According to LDA, the BiCa2S (11-20) surface [R-3m] (thickness t = 8.0 Å) (remark: doubtful) has an E_vac − EF of 3.60 eV.
According to LDA, the CrV5 (10-10) surface [P6_3/mmc] (thickness t = 8.5 Å) has a calculated band gap Eg of 0.00 eV.